- Mo-on-Al substitution near the interface between an amorphous Al₂O₃ overlayer and a MoS₂ monolayer, 5.0 Å deep in the a-Al₂O₃ layer measured from interface 1, bonded to 4 O: r²SCAN+rVV10 (remark: one site in one model; one charge is only metastable; the glass itself may hold the carrier; includes a wider rearrangement of the stack; not converged with the cell's size; the same calculation in HSE06 missed its lab check) (+3/+2) charge transition level above the VBM of monolayer MoS₂ -0.14 eV
- N-decorated V_O near the interface between amorphous HfO₂ and monolayer MoS₂, d_int = 1.1 Å (in a-HfO₂, from interface #1): r²SCAN+rVV10 (remark: one site in one model; the same calculation in HSE06 missed its lab check) (+1/0) charge transition level above the VBM of monolayer MoS₂ 1.64 eV, (+1/-1) charge transition level above the VBM of monolayer MoS₂ 1.67 eV, (0/-1) charge transition level above the VBM of monolayer MoS₂ 1.70 eV